Compound & Space group & Method & Result \\
\hline
schafarzikite-type NiSb$_2$O$_4$ & - & HSE & mean free path above which phonons carry half of the heat at 300 K (Boltzmann transport, HSE06) 17.8 nm; four-phonon scattering rate normalized to the total rate for heat-carrying phonons at 300 K (BTE at the HSE06 level) 19.8 %; increase in lattice thermal conductivity on isotopic purification at 300 K (HSE06) 0.89 % \\
CeRhAl$_4$Si$_2$ & P4/mmm, no. 123 & r²SCAN & cell volume per atom 18 Å^3/atom \\